Calculated properties

| Crystal | Space group | Case | Theory | Remark | Result |
|---|---|---|---|---|---|
| initially clean Al(100) after adsorption of 18.9 N atoms per nm² | - | reaction N(g) → N(surface), surface area of 1.27 nm² per cell | r²SCAN+rVV10 | this method missed its lab check; a rebuilt layer, which a real surface needn't reach | mean reaction energy between zero coverage and this coverage -7.24 eV |
| Ge(111) with a full layer of H, one on each top Ge atom | - | etch step (*Ge)SiI3 + I(g) → *Ge• + SiI4(g) (I• breaking the last Si-Ge back bond, from the Si side), surface area of 1.25 nm² per cell | RPBE//r²SCAN+rVV10 | r2SCAN+rVV10 missed its lab check on barriers; a barrierless path may exist; semilocal DFT tends to lower or remove radicals' barriers; without the halogen atom's spin-orbit coupling | transition-state energy relative to the separated reactants 0.38 eV |
| CH3CH2I on EtCp-precovered Mo(110) (2.3 EtCp/nm²) | - | in-plane cell area 1.75 nm² | optB88-vdW//rev-vdW-DF2 | the same calculation in rev-vdW-DF2 missed its lab check on clean surfaces; the clean surface's cell may differ in width | adsorption energy difference from the bare surface (positive if weaker) 0.56 eV |
| gaseous CoCp(vtms) | - | name: (cyclopentadienyl)(vinyltrimethylsilane)cobalt | G0W0@ωB97X-D3(BJ)//ωB97X-D3(BJ) | not checked against measurements | ionisation energy of occupied level 37, counted from the highest, degenerate levels grouped 22.7 eV; ionisation energy of occupied level 38, counted from the highest, degenerate levels grouped 23.9 eV; ionisation energy of occupied level 39, counted from the highest, degenerate levels grouped 26.6 eV |
| β-Si3N4 | P6_3/m | P_Si–Ge_Si, overall spin moment 0 μB when the defect charge is -1, 1 μB when it is -2, metastable arrangement when it is -2 | DD-r²SCAN + one-dimensional multiphonon theory with HSE06 coupling | it has rearranged away from the named sites; one charge is never the lowest (negative U); such values missed their lab check badly, and real capture can be far faster | σn(T = 300 K) for direct multiphonon capture of an electron at a defect of charge -1 3.9e-17 cm² |
| SiH3CH3* → SiH2CH3* + H*, Ni/Si-terminated NiSi(111), 1.3 iPr-amd nm⁻² precoverage | - | 1.54 nm² cell, iPr-amd: N,N'-diisopropylacetamidinate | rev-vdW-DF2 | this method missed its lab check on clean surfaces' barriers; only an estimate, as no saddle converged; the clean surface's cell may differ in width | ETS(covered) − ETS(clean), both relative to the gas phase -0.02 eV |
| Si | - | O_i–In_Si, total magnetic moment 0 μB for q = +1 and 1 μB for q = 0 | r²SCAN | one charge would lose its carrier to a band; such barriers missed their lab check, and real ones can be far lower | classical barrier for hole capture at charge state 0 (configuration-coordinate diagram) 0.10 eV |
| C2H6(a) → 2 CH3(a) over Ir(100) | - | - | harmonic transition-state theory on RPBE//rev-vdW-DF2 | only an estimate, as no saddle converged | log10 of the backward rate constant in site⁻¹ s⁻¹ at 300 °C and unit coverages 0.0; log10 of the reaction probability per incident gas molecule at 300 °C -18.9 |
| GaN | - | B_Ga–As_N, charge +1, Cs symmetry, local vibrational mode: the highest of 7 | HSE06 at r²SCAN's lattice | - | wave number within the harmonic approximation 857 cm⁻¹ |
| rutile-phase TiO2 containing 1 Y and 1 V in place of Ti atoms per 16 formula units | - | most stable configuration found, cell and ions fully relaxed, P1 symmetry, ideal rutile axes (a ≤ b) | r²SCAN+rVV10 | not checked against measurements; the rutile cell can't hold a distortion that may lower it; the cell is polar, so this may be a frozen ferroelectric's response; undoped rutile TiO2 comes out much too soft; includes local shifts around the defects | ionic polarisation using formal charges 4.2 μC/cm2 |
| an extra Ir atom in amorphous SiOCN with 11% H | - | charge +3, Fermi level at mid-gap, mean over cells' lowest sites | DD-PBE0 on r²SCAN geometries | not checked against measurements; the glass is a bond-switching model; charge or spin leaves the guest in some cells | solution energy relative to a free Ir atom 2.44 eV |
| rhombohedral ZnInGaO4 | R3m | W_In, RTA solution at T = 300 K, modeled as ordered, spin-1/2 defects of charge +2 at 1 × 10²⁶ m⁻³, scattering by free carriers omitted | r²SCAN + T-matrix and Boltzmann transport | this method missed its lab check on dopants that give free carriers; the defect's scattering is probably a little low; leaves out scattering by the defect's spin or reorientation; the change in the bonds probably reaches beyond the atoms calculated; the real, disordered material conducts heat much less well | frequency below which phonons contribute 50% of κL 1.3 THz; cutoff phonon mean free path for 50% accumulation of κ_lat 210 nm |
| hydroxylated ZnO(10-10) surface of wurtzite with 3.0 terminal OH, 3.0 bridging OH and 3.0 H2O molecules per nm² | - | C atom (in C5HF6O2; bonded to H and 2 C) of reacted hexafluoroacetylacetone (enol) (split into C5HF6O2 (on Zn) and H (on O)), at a coverage of 0.75/nm² | r²SCAN+rVV10 | other products may be lower | bond length d(C-H) 1.08 angstrom; minimum bond distance r_min(C–C) 1.39 angstrom; C-C bond length (max) 1.40 angstrom; height h above the top non-H atom of the adsorbate-free slab 2.1 angstrom |
| shorted metal-ferroelectric-metal structure of Pca2_1 Hf0.5Zr0.5O2(001) with O-terminated IrO2(100) as top and bottom electrodes | - | 8 cation planes thick, ordered alloy, rutile IrO2 strained to fit the film, abrupt single-domain model, polarization counted from cubic fluorite, with 1 O added for each outermost cation at its top interface | PBEsol on r²SCAN+rVV10 geometries | not checked against measurements; carriers spilled into the film in r2SCAN+rVV10, so barriers and fields reflect a pinned band edge, not the interface; such voltages were far off in lab checks, mostly with the wrong sign | V_built-in (top-electrode minus bottom-electrode electron barrier, zero electric displacement) 1.73 V |
| a-In-Ga-O (cation ratio In:Ga = 1:2) | - | Ga atom (bonded to 5 O at 1.87 to 2.05 Å), non-defective cell, melt-quench realization 7 | HSE06 on r²SCAN geometries | such values missed their lab check; a learned potential made the glass | ⁷¹Ga quadrupole coupling constant (C_Q) -7.5 MHz |
| 4H-SiC(0001) slab whose top-layer Si atoms are each capped with a single H | - | etch step (*C)3Si• + ClF3(g) → (*C)3SiF + ClF2(g) (the dangling bond taking F from ClF3), simulation cell of 0.98 nm² | rev-vdW-DF2//r²SCAN+rVV10 | not checked against measurements; a structure isn't fully relaxed; on the hexagonally stacked one of this polytype's two terraces | net energy change from isolated reactants to isolated products -4.34 eV |
| reaction Al(CH3)2Cl* → Al(CH3)2* + Cl* on Al-terminated RuAl(100) precovered with 1.9 dmbd per nm² | - | 1.61 nm² cell, dmbd: 2,3-dimethylbutadiene | RPBE//rev-vdW-DF2 | the barrier may be too high, as the path starts above the reactants' lowest state; the saddle has no imaginary mode on a rigid slab | forward activation barrier from the adsorbed reactant 0.20 eV; TS energy vs. gas-phase reactant 0.16 eV |
| Zn2SiO4 glass | - | reaction Si-O + NH3 → Si-NH2 + H-O of one molecule with one Si-O bond, one scissile bond (1.6 Å, chosen for a low TS), attacked Si center bound to 4 O, leaving-group O to 1 Si and 1 Zn at 109° to the scissile bond | PBE0-D3(BJ) on r²SCAN+rVV10 geometries | barely checked against measurements; a learned potential made the glass; other bonds change too; probably about 0.2 eV too low, to judge by coupled cluster on molecules; the search is unsure in glasses with a metal; leaves out any barrier to the bond's final parting; includes a lasting rearrangement of the glass | TS energy (relative to the isolated molecule and bare glass) 0.23 eV |
| gaseous InCpMe2 | - | name: (cyclopentadienyl)dimethylindium | binary-encounter-Bethe (BEB) theory on Hartree-Fock orbitals with an ωB97M-V threshold | this method missed its lab check | maximum total electron-impact ionization cross section 21.4 Å² |
| the reaction Ti(N(CH3)2)2Cl* → Ti(N(CH3)2)Cl* + N(CH3)2* on Si/Ti-terminated C54-TiSi2(131) (axes a < b < c) | - | - | rev-vdW-DF2 | this method missed its lab check | forward activation barrier from the adsorbed reactant 1.10 eV |
| short-circuited W(110)/Pca2_1-Hf0.5Zr0.5O2(001)/W(110) heterostructure | - | 8 cation planes thick, ordered alloy, bcc W strained to fit the film, abrupt single-domain model, polarization counted from cubic fluorite, with Ta in place of the metal of the electrode's first plane at its top interface, at the top electrode | RPBE on r²SCAN+rVV10 geometries | the same calculation in r2SCAN+rVV10 missed its lab check; includes any change in the interface's bonding | electron barrier with polarization pointing away from the electrode minus that with it pointing toward the electrode -0.07 eV |
| polar orthorhombic Hf0.5Zr0.5O2 (space group Pca2_1) with 6.25% of the cations replaced by Sr and 12.5% by Ta | - | zero external stress, single Hf13Zr13Ta4Sr2O64 SQS cell, concerted ferroelectric switching by O migration across the cation layers via Pbcm | r²SCAN+rVV10 | - | VTS per cation 33.12 Å^3; calculated bandgap (at the transition state) 3.67 eV |
| anatase TiO2 | I4_1/amd | Ni_Ti, total magnetic moment 0 μB for q = 0 and 1 μB for q = -1 | HSE06 | the same atoms are lower as another defect; from an extrapolated curve; such barriers missed their lab check, and real ones can be far lower | classical e⁻ capture barrier (CCD curve crossing, q_initial = 0) 0.64 eV |
| non-crystalline In–Ga–Zn oxide with [In]:[Ga]:[Zn] = 1:4:1 | - | O atom (bonded to 1 In and 3 Zn; 3.62 Å from the defect) at interstitial H (charge -1; as H on metal; nearest metals Ga at 1.6 Å, Zn at 2.4 Å, Ga at 2.8 Å, Zn at 2.9 Å and Ga at 3.0 Å) | r²SCAN | not checked against measurements; a learned potential made the glass; usually not the lowest form at this charge; without the cell's charged background, about 0.2 eV higher per unit of positive charge; with the core hole its sign may differ | initial-state O 1s core-level binding energy shift relative to the O average in the defect-free film -0.22 eV; O 1s binding energy shift without final-state effects, relative to the same atom in the absence of the defect -0.01 eV |